Computed values

We ran HSE06 (relaxed in HSE06) on amorphous Ga₂O₃ with one O atom replaced by F (O site originally coordinated by three Ga at 1.84, 1.84 and 1.91 Å, Fermi level at the CBM, relative to ½F₂ and ½O₂) (remark: a learned potential made the glass; not checked against measurements; one site in one model; may include the glass's own relaxation) and found that its E_f (q = +1) is 1.27 eV.
We ran rev-vdW-DF2 on CHC adsorbed on Ir(211) precovered with 5.5 O per nm² (1.09 nm² cell) (remark: this method missed its lab check on clean surfaces) and found that its formation energy w.r.t. CH₄(g) + H₂(g) is 1.92 eV and its change in adsorbate binding energy from the clean surface (positive = weakened, negative = strengthened) is 0.43 eV.
We ran r2SCAN on N occupying the oxygen site in amorphous 3:2:1 In-Ga-Zn oxide (site-averaged, EF at the CBM, relative to ½N₂ and ½O₂) (remark: a learned potential made the glass; not checked against measurements, and a related check on crystals missed) and found that its E_f (q = +1) is 5.40 eV and its E_f (q = -1) is 4.02 eV.
We ran r2SCAN on a substitutional nitrogen impurity (N_O) in an amorphous oxide of In and Zn in the atomic ratio 1:2 (O site with bond lengths of 1.95, 1.98 Å (O–Zn) and 2.17, 2.28 Å (O–In) before defect formation, εF at the CBM, μ = ½E(N₂) and ½E(O₂)) (remark: a learned potential made the glass; not checked against measurements, and a related check on crystals missed; one site in one model; in a larger cell the conduction band may take its electrons) and found that its E_f (q = -1) is 4.82 eV.
When PF₂O on Mo(110) is calculated with optB88-vdW//rev-vdW-DF2 (remark: the same calculation in rev-vdW-DF2 missed its lab check), the formation energy w.r.t. H₂O(g) + PH₃(g) + HF(g) + H₂(g) is -3.83 eV.
We ran HISS on N occupying the oxygen site in amorphous 2:3:1 In-Ga-Zn oxide (site-averaged, EF at the CBM, relative to ½N₂ and ½O₂) (remark: a learned potential made the glass; not checked against measurements, and a related check on crystals missed) and found that its E_f (q = +1) is 6.28 eV and its E_f (q = -1) is 3.36 eV.
We ran optB88-vdW//rev-vdW-DF2 on Co(CH3C(O)CHC(CH2)O)(acac) adsorbed on Co/Si-terminated CoSi(100) (acac: acetylacetonate) (remark: the same calculation in rev-vdW-DF2 missed its lab check) and found that its E_f (vs. Co(s), CH₄(g), H₂O(g), H₂(g)) is 8.49 eV.
We ran HSE06 on a substitutional nitrogen impurity (N_O) in an amorphous oxide of In and Zn in the atomic ratio 1:3 (former O site (originally 3 × Zn at 1.95/2.00/2.03 Å, 1 × In at 2.05 Å), EF at CB edge, vs. 1/2 N₂ and 1/2 O₂) (remark: a learned potential made the glass; not checked against measurements, and a related check on crystals missed; one site in one model) and found that its E_f (q = +1) is 5.35 eV and its E_f (q = -1) is 3.88 eV.